Crystal  Symmetry  Method  Reflectance (450 nm) [%]  Reflectance (550 nm) [%]  Reflectance (633 nm) [%]  Reflectance (650 nm) [%]
Au4NiMg2  No. 139  r²SCAN  69  70  66  66
RhPt2Ge  No. 69  r²SCAN  59  58  59  59
Pd2Sc2La  No. 139  r²SCAN  39  53  56  56
La2Ni2Al  Cmmm  r²SCAN  56  59  57  57
Cu2Ni5Fe  No. 139  r²SCAN  64  68  71  70
Zn4PdSc  No. 216  r²SCAN  45  59  68  68
Zn3Ag2La2  No. 12  r²SCAN  59  61  64  65
Co2CaSi3  No. 63  r²SCAN  43  47  50  51
AlAuCu2Se4  No. 121  r²SCAN  13  6  11  25
Zn3Mg2Ca4  No. 12  r²SCAN  57  67  74  75
CuPt2Ni5  No. 139  r²SCAN  64  69  72  73
Ni6Dy3Si2  No. 229  r²SCAN  45  67  68  69
CuMoZr2  No. 225  r²SCAN  47  61  66  66
CdGeBi2  I-42d  r2SCAN+rVV10  41  45  40  40
AlRuW  No. 63  r²SCAN  53  52  47  47
Pt3RhTa4  No. 12  r²SCAN  55  60  60  59
In3Pd2Ca3Ge  No. 189  r²SCAN  56  58  54  55
In3Ca  No. 194  r²SCAN  73  79  81  81
LaNi2PtB  Imma  r²SCAN  49  55  56  56
InCu5  No. 65  r²SCAN  47  60  88  91
Ag2Mg9Y3  No. 71  r²SCAN  56  56  60  63
C40 TaSi2  P6422  r²SCAN  54  51  46  46
SrPdAuGe2  I-4m2  r²SCAN  44  45  47  48
GaHfScGe3  No. 38  r²SCAN  54  52  55  55
Cu4Pt3  No. 44  r²SCAN  59  64  68  68
PtO  P42/mmc  r²SCAN  38  33  29  28
Ga3AgPd  No. 12  r²SCAN  65  66  69  69
Zn3PtSr2  No. 69  r²SCAN  50  62  60  61
Zr3ON  No. 148  r²SCAN  42  45  50  51
Ga5ZnMg4  No. 123  r²SCAN  73  74  90  91
SnGe2Te3  No. 71  r2SCAN+rVV10  80  75  79  80
Ca2Au2AsP  P-6m2  r²SCAN  43  48  47  46